We ran LDA on D022 vanadium trialuminide (I4/mmm, no. 139) (at 3 gigapascals) and found that its volume is 13.8 A^3/atom.